{"formula": "Nb3CN2(010) surface", "sg": "Immm, orthorhombic", "case": "8.8 Å thick layer", "xc": "GGA-PBEsol", "vacuum work function [eV]": 3.39}
{"formula": "γ''-NbNi3", "sg": "I4/mmm", "case": "(100) surface, 5.4 Å film", "xc": "GGA-PBEsol", "vacuum work function [eV]": 4.56}
{"formula": "FeCo(10-10) surface", "sg": "R-3m, rhombohedral", "case": "4.3 Å thick layer", "xc": "GGA-PBEsol", "vacuum work function [eV]": 4.69}
{"formula": "NbTiSi2(100) surface", "sg": "Immm, orthorhombic", "case": "5.4 Å thick layer", "xc": "GGA-PBE", "vacuum work function [eV]": 4.08}
{"formula": "Al2CuAg2(010) surface", "sg": "Immm, orthorhombic", "case": "7.8 Å thick layer", "xc": "GGA-PBEsol", "vacuum work function [eV]": 4.18}
{"formula": "FeMnCl4", "sg": "C2/m, monoclinic", "case": "2D sheet, 2-layer-thick film", "xc": "GGA-PBE", "vacuum work function [eV]": 5.39}
{"formula": "Au (gold)", "case": "thin (111)-oriented layer, roughly 12 Å in thickness, outermost Au sites occupied by Ag", "xc": "GGA-PBEsol", "remark": "doubtful", "vacuum work function [eV]": 4.69}
{"formula": "C54 TiSi2", "sg": "Fddd", "case": "(001) surface, 8.5 Å film", "experiment": "TiSi2 (Fddd): work function 4 eV (approximate mid-value of reported values)", "xc": "r²SCAN", "vacuum work function [eV]": 3.69}
{"formula": "WZrC2(11-20) surface", "sg": "P-6m2, hexagonal", "case": "6.1 Å thick layer", "xc": "AM05", "vacuum work function [eV]": 2.98}
{"formula": "hexagonal close-packed strontium(10-10) surface", "case": "10.9 Å thick layer", "experiment": "Sr (fcc, Fm-3m): work function 2.59 eV", "xc": "GGA-PBE", "vacuum work function [eV]": 2.51}
{"formula": "Al3AuCo(11-20) surface", "sg": "P3m1, trigonal", "case": "8.2 Å thick layer", "xc": "LDA", "vacuum work function [eV]": 4.86}
{"formula": "NiPtSi2(100) surface", "sg": "Pmn2_1, orthorhombic", "case": "7.0 Å thick layer", "xc": "r2SCAN+rVV10", "vacuum work function [eV]": 4.99}
{"formula": "Si2CGe", "sg": "P-4m2", "case": "(100) surface, 12.2 Å film", "xc": "PBE+D3(BJ)", "vacuum work function [eV]": 4.27}
{"formula": "Ni2FeTi2Zr(010) surface", "sg": "P2_1/m, monoclinic", "case": "8.2 Å thick layer", "xc": "GGA-PBEsol", "remark": "doubtful", "vacuum work function [eV]": 4.16}
{"formula": "Ti4SiPd(11-20) surface", "sg": "P-6m2, hexagonal", "case": "6.7 Å thick layer", "xc": "GGA-PBEsol", "vacuum work function [eV]": 4.19}
{"formula": "quaternary Heusler AlCoFeV(110) surface", "case": "4.0 Å thick layer", "xc": "GGA-PBEsol", "vacuum work function [eV]": 4.72}
{"formula": "Cu (copper)", "case": "thin (111)-oriented layer, roughly 8 Å in thickness, outermost Cu sites occupied by Fe", "xc": "GGA-PBE", "vacuum work function [eV]": 5.13}
{"formula": "TiPtSi2", "sg": "Pmc21", "case": "(010) surface, 9.4 Å film", "xc": "LDA", "vacuum work function [eV]": 5.01}
{"formula": "BiRb3", "case": "thin (0001)-oriented layer, roughly 12 Å in thickness, outermost Rb sites occupied by Na", "xc": "GGA-PBE", "remark": "doubtful", "vacuum work function [eV]": 3.08}
{"formula": "CdI2-type iron(II) bromide", "case": "2D sheet, 2-layer-thick film", "xc": "rev-vdW-DF2", "vacuum work function [eV]": 5.42}
{"formula": "Al5In2(100) surface", "sg": "C2/m, monoclinic", "case": "13.4 Å thick layer", "xc": "LDA", "vacuum work function [eV]": 4.28}
{"formula": "YRu2Si2", "sg": "I4/mmm", "case": "(100) surface, 6.2 Å film", "xc": "GGA-PBE", "vacuum work function [eV]": 4.36}
{"formula": "Cu2Sb (dicopper antimonide)", "sg": "P4/nmm, tetragonal", "case": "(001) slab, 12.3 Å thick layer", "xc": "LDA", "vacuum work function [eV]": 4.79}
{"formula": "vacancy-ordered double perovskite WRb2Cl6(111) surface", "case": "11.4 Å thick layer", "xc": "GGA-PBEsol", "vacuum work function [eV]": 4.00}